Crystal & Symmetry & System & Method & Result \\
\hline
Ti2SnPtS8 & P3m1, No. 156 & - & PBEsol+DMFT & largest lasting moment of a d shell in the paramagnet 0.000 μB; largest instantaneous moment of a d shell 1.396 μB \\
LiNi2P2 & I4/mmm, No. 139 & +4.5% biaxial strain in the (001) plane & PBEsol+DMFT & largest lasting moment of a d shell in the paramagnet 0.064 μB; largest instantaneous moment of a d shell 0.995 μB; mass enhancement of the quasiparticles 1.232 \\
Sc2TiAl & Fm-3m, No. 225 & - & PBEsol+DMFT & largest lasting moment of a d shell in the paramagnet 1.938 μB; largest instantaneous moment of a d shell 2.326 μB \\
VWSe2Te2 & P-6m2, No. 187 & - & PBEsol+DMFT & largest lasting moment of a d shell in the paramagnet 0.865 μB; largest instantaneous moment of a d shell 2.054 μB; mass enhancement of the quasiparticles 1.790 \\